Crystal & Symmetry & System & Theory & Result \\
\hline
YPdNiIn & F-43m & (110) surface, 9.3 Å film & r2SCAN & surface energy 1.07 J/m² \\
Fe-Co-Ni compound FeCo$_4$Ni$_8$ & C2/m & (001)-oriented surface, 10.1-Å-thick slab & BEEF-vdW & work function 4.42 eV \\